DFT results

ordered Ga0.5Al0.5As0.75Sb0.25 (R3m) | r2SCAN | elastic stiffness coefficient c13 32.06 GPa | elastic stiffness coefficient c33 142.2 GPa | elastic stiffness coefficient c44 36.18 GPa | polycrystalline Poisson's ratio ν (Hill average) 0.245 | estimated Vickers hardness (empirical correlation) 6.208 GPa | polycrystalline P-wave velocity 5.148 km/s
L12 CrPt3 (Pm-3m), +3% biaxial strain in the (110) plane, other dimensions held | PBEsol | mean nearest-neighbour distance 2.729 Å | minimum distance from Pt to its nearest neighbors 2.729 Å | longest Pt–neighbour distance in the first coordination sphere 2.811 Å